First-principles data

Compound & Case & Functional & Remark & Zero-point energy correction to the activation barrier, relative to the adsorbed state [eV] & Zero-point contribution to the energy of the transition state above the separated reactants [eV] \\
\hline
α-cristobalite SiO2(101) with 4.9 F per nm² & etch step (*O)3SiF + CF3(g) → (*O)2SiF• + *OCF3 (CF3• breaking the Si-O back bond, from the O side), 1.63 nm² cell & r²SCAN+rVV10 & other bonds change too & -0.04 & -0.03 \\